First-principles data

crystal	symmetry	system	method	remark	energy of substitution [eV]
tetragonal Sc2Rh4Cu2B	I4/mmm, tetragonal	point defect Al(B), 1 in 4	HSE06	-	1.46
rhombohedral Y3ScO6	R-3, rhombohedral	point defect S(O) (site 2 of 2), 1 in 24	MACE-MPA-0 (machine-learned potential)	-	3.46
rhombohedral La3GaO	R-3m, rhombohedral	point defect S(O), 1 in 7	r²SCAN	doubtful	3.12
kesterite Cu2ZnGeS4	-	point defect Be(Zn), 1 in 4	vdW-DF3-opt2	doubtful: it includes the strain energy of another functional's geometry	-0.55
rhombohedral Ba2LaNbO6	R-3, rhombohedral	point defect Ti(Nb), 1 in 4	OFR2	doubtful: it includes the strain energy of another functional's geometry	1.65
monoclinic TiMo3S7Se	Pm, monoclinic	point defect As(S) (site 6 of 7), 1 in 28	vdW-DF2	doubtful: it includes the strain energy of another functional's geometry	2.24
tetragonal Fe4Co3Pd	I4/mmm, tetragonal	point defect Rh(Co) (next to 4 Co and 8 Fe), 1 in 12	r²SCAN	-	-0.01
tetragonal ZrTi2Mo	P4/mmm, tetragonal	vanadium replacing Ti, 1 in 16	r²SCAN	-	0.10